r2SCAN molecular dynamics predicts that one impact of a neutral 25 eV Ar atom on fluorinated (-111) surface of monoclinic HfO2 with 18.3 fluorine atoms per square nanometer (incident along the normal, aimed at a point 0.1 Å from the middle of the widest gap between the top atoms, on a line that passes 1.73 Å from F 1.0 Å above the top and 1.85 Å from F 0.3 Å above the top, slab at 0 K, at the moment of the greatest force on the projectile) (remark: one trajectory, not a mean) has a force on the projectile of 59.5 eV/Å, a distance from the projectile to the nearest Hf atom of 1.64 Å, a depth of the projectile (below the host's highest atom, negative above it) of -1.03 Å and a kinetic energy of the projectile of 3.56 eV.
r2SCAN molecular dynamics predicts that one impact of a neutral 35 eV Ar atom on Si(100)-(2×1), with one Br on each dimer atom (incident along the normal, aimed at a point 0.1 Å from the middle of the widest gap between the top atoms, on a line that passes 1.90 Å from Si 1.2 Å below the top and 0.15 Å from Si 2.5 Å below the top, slab at 0 K, at the moment of the greatest force on the projectile) (remark: one trajectory, not a mean) has a force on the projectile of 43.7 eV/Å, a distance from the projectile to the nearest Si atom of 1.49 Å and a kinetic energy of the projectile of 10.35 eV.
r2SCAN molecular dynamics gives one impact of a neutral 6.8 eV Xe atom on bare Pt(111) (incident at 30° from the normal, on a line that passes 1.91 Å from Pt at the top and 0.58 Å from Pt at the top, slab at 0 K, at the moment of the greatest force on the projectile) (remark: one trajectory, not a mean) a force on the projectile of 11.4 eV/Å, a distance from the projectile to the nearest Pt atom of 2.17 Å, a depth of the projectile (below the host's highest atom, negative above it) of -1.66 Å and a kinetic energy of the projectile of 1.50 eV.
r2SCAN molecular dynamics gives one impact of a neutral 8 eV He atom on clean W(100) surface (incident along the normal, on a line that passes 0.70 Å from W at the top and 1.57 Å from W 1.5 Å below the top, slab at 0 K, at the moment of the greatest force on the projectile) (remark: one trajectory, not a mean) a force on the projectile of 27.0 eV/Å, a distance from the projectile to the nearest W atom of 1.29 Å, a depth of the projectile (below the host's highest atom, negative above it) of -1.03 Å and a kinetic energy of the projectile of 2.02 eV.
r2SCAN molecular dynamics predicts that one impact of a neutral 30 eV Ar atom on graphite(0001) slab (incident along the normal, aimed at a point 0.1 Å from the highest C atom, on a line that passes 0.10 Å from C at the top and 1.36 Å from C at the top, slab at 0 K, at the moment of the greatest force on the projectile) (remark: one trajectory, not a mean) has a force on the projectile of 26.8 eV/Å, a distance from the projectile to the nearest C atom of 1.45 Å, a depth of the projectile (below the host's highest atom, negative above it) of -1.11 Å and a kinetic energy of the projectile of 9.41 eV.
r2SCAN molecular dynamics predicts that one impact of a neutral 5 eV H atom on clean Mo(110) surface (incident along the normal, on a line that passes 0.87 Å from Mo at the top and 0.84 Å from Mo 2.1 Å below the top, slab at 0 K, at the moment of the greatest force on the projectile) (remark: one trajectory, not a mean; leaves out the loss to the electrons, which may be larger) has a force on the projectile of 19.0 eV/Å, a distance from the projectile to the nearest Mo atom of 1.22 Å and a depth of the projectile (below the host's highest atom, negative above it) of -0.75 Å.
r2SCAN molecular dynamics predicts that one impact of a neutral 25 eV O atom on clean Cu(111) surface (incident along the normal, aimed at a point 0.1 Å from the highest Cu atom, on a line that passes 0.10 Å from Cu at the top and 1.36 Å from Cu 2.1 Å below the top, slab at 0 K, at the moment of the greatest force on the projectile) (remark: one trajectory, not a mean) has a force on the projectile of 129.1 eV/Å, a distance from the projectile to the nearest Cu atom of 1.05 Å, a depth of the projectile (below the host's highest atom, negative above it) of -1.01 Å and a kinetic energy of the projectile of 0.77 eV.